formula; symmetry; system; functional; remark; result
RhInBi(110) surface; F-43m; 20.5 Å film; HSE06 hybrid DFT; -; average DOS within approximately ±0.2 eV of the Fermi level 0.377 states/eV per atom
Zr4RuRh(101) surface; P4/mmm; 6.2 Å film; HSE06 hybrid DFT; -; average DOS within approximately ±0.2 eV of the Fermi level 0.644 states/eV per atom
Pd2Sn3; P63/mmc; -; r2SCAN meta-GGA; -; average DOS within approximately ±0.2 eV of the Fermi level 0.311 states/eV per atom
VPt3; -; (001) film, about 9 Å thick ({0001} on the underlying hexagonal axes), with Ni for the outermost Pt; DFT (PBEsol); -; "average DOS within approximately ±0.2 eV of the Fermi level 0.893 states/eV per atom; spin polarisation near the Fermi level 34.15 %; maximum site-projected spin moment 0.746 Bohr magnetons"
Co2N(100) surface; Pnnm; 4.2 Å film; WC; doubtful: the average over energy may be far from the value at the Fermi level itself, and can even change the other way; average DOS within approximately ±0.2 eV of the Fermi level 1.223 states/eV per atom
MgSc3Au2; P4/mmm; -; DFT-LDA; -; average DOS within approximately ±0.2 eV of the Fermi level 1.029 states/eV per atom
Ru2Ni2Cu(110) surface; I4/mmm; 5.5 Å film; HSE06 hybrid DFT; -; average DOS within approximately ±0.2 eV of the Fermi level 0.507 states/eV per atom
NbW4Mo; C2/m; -; SG4; -; average DOS within approximately ±0.2 eV of the Fermi level 0.402 states/eV per atom
CrCo3; I4/mmm; -; DFT (PBEsol); doubtful; "average DOS within approximately ±0.2 eV of the Fermi level 1.230 states/eV per atom; ⟨vF⟩ 2.444 10⁵ m/s; spin polarisation near the Fermi level -21.42 %; polycrystalline shear modulus in the Voigt-Reuss-Hill approximation 149.8 GPa; isotropic Young's modulus in the Voigt–Reuss–Hill (VRH) scheme 370.2 GPa; second-order elastic constant C11 360.2 GPa"
CoGa3(100) surface; P42/mnm; 15.5 Å film; DFT (PBEsol); -; average DOS within approximately ±0.2 eV of the Fermi level 0.487 states/eV per atom
Ca2AlSi(010) surface; Amm2; 6.6 Å film; HISS; -; average DOS within approximately ±0.2 eV of the Fermi level 0.401 states/eV per atom
InSn; P-6m2; -; HSE06 hybrid DFT; -; "average DOS within approximately ±0.2 eV of the Fermi level 0.471 states/eV per atom; ⟨vF⟩ 12.44 10⁵ m/s"
Ta3WMo; C2/m; (001) surface, 11.1 Å film; r²SCAN+SOC; -; average DOS within approximately ±0.2 eV of the Fermi level 0.855 states/eV per atom
Au3GeSb(010) surface; P-1; 12.4 Å film; vdW-DF2; -; average DOS within approximately ±0.2 eV of the Fermi level 0.393 states/eV per atom
LaY2In3(110) surface; P4/mmm; 5.3 Å film; r2SCAN meta-GGA; -; average DOS within approximately ±0.2 eV of the Fermi level 0.986 states/eV per atom
CaGa4; I4/mmm; -; DFT-LDA; -; average DOS within approximately ±0.2 eV of the Fermi level 0.211 states/eV per atom
BaRu2O6(100) surface; Pbam; 12.0 Å film; optB86b-vdW; -; average DOS within approximately ±0.2 eV of the Fermi level 0.599 states/eV per atom
LaSc2Ga2; I4/mmm; (100) surface, 4.4 Å film; DFT-LDA; -; average DOS within approximately ±0.2 eV of the Fermi level 1.126 states/eV per atom
Ru3Pt2Ag; Cm; -; r2SCAN meta-GGA; -; average DOS within approximately ±0.2 eV of the Fermi level 1.064 states/eV per atom
B20 PdAl(110) surface; -; 10.3 Å film; optB88-vdW; doubtful; average DOS within approximately ±0.2 eV of the Fermi level 0.425 states/eV per atom
NbIr; P4/mmm; (101) surface, 9.1 Å film; HISS; doubtful: the cells may differ in a second way, such as a distortion that only some of them made, so their differences needn't come from the stated change; average DOS within approximately ±0.2 eV of the Fermi level 0.647 states/eV per atom
In2PAs(11-20) surface; P-6m2; 3.9 Å film; PBEsol+D3(BJ); doubtful; average DOS within approximately ±0.2 eV of the Fermi level 0.374 states/eV per atom
AgZn4; C2/m; (110) surface, 10.5 Å film; r²SCAN+D4; -; average DOS within approximately ±0.2 eV of the Fermi level 0.279 states/eV per atom
CaRh2GaSi(100) surface; P4/nmm; 4.1 Å film; r²SCAN+SOC; -; average DOS within approximately ±0.2 eV of the Fermi level 0.630 states/eV per atom